Simulation summary

Compound; Case; Method; Remark; Vibrationless sublimation energy Δ_subE at 0 K [kJ/mol]; Latent heat of sublimation at 298 K, estimated by subtracting 2RT from the static energy [kJ/mol]
sublimation Ga2(NHtBu)2(NMe2)4(s) → Ga2(NHtBu)2(NMe2)4(g); molecular solid, P21/c, 2 f.u. per primitive cell, assumed isostructural with the aluminum analogue; r²SCAN+rVV10//rev-vdW-DF2; the same calculation in rev-vdW-DF2 missed its lab check on differences between like compounds; 146.0; 141.1